Boltzmann equation in PET-OMat, on a structure that the potential relaxed and DFT didn't run on Ba3P2O8 (space group R-3m), temperature: 300 finished: mean LTC at room temperature (phonon Boltzmann equation, machine-learned force field) = 1.37 W/(m·K), highest principal lattice thermal conductivity at room temperature from the Peierls–Boltzmann equation with a machine-learned force field = 1.64 W/(m·K), κ_L along the lowest-κ direction at room temperature (MLIP, BTE) = 1.24 W/(m·K), lattice thermal conductivity anisotropy ratio κ_max/κ_min at room temperature (BTE, machine-learned potential) = 1.32, Tr(κ_L)/3 of the isotope-pure crystal at room temperature from the phonon Boltzmann equation with an ML interatomic potential = 1.38 W/(m·K), average phonon broadening relative to mode frequency at room temperature from the BTE with a machine-learning force field = 5.13 %
Boltzmann equation in PET-MAD, on a structure that the potential relaxed and DFT didn't run on tetragonal Ca2BeN2 (space group I4/mmm), temperature: 300 finished: mean LTC at room temperature (phonon Boltzmann equation, machine-learned force field) = 14.27 W/(m·K), highest principal lattice thermal conductivity at room temperature from the Peierls–Boltzmann equation with a machine-learned force field = 15.27 W/(m·K), κ_L along the lowest-κ direction at room temperature (MLIP, BTE) = 12.27 W/(m·K), lattice thermal conductivity anisotropy ratio κ_max/κ_min at room temperature (BTE, machine-learned potential) = 1.25, Tr(κ_L)/3 of the isotope-pure crystal at room temperature from the phonon Boltzmann equation with an ML interatomic potential = 14.78 W/(m·K), average phonon broadening relative to mode frequency at room temperature from the BTE with a machine-learning force field = 1.23 %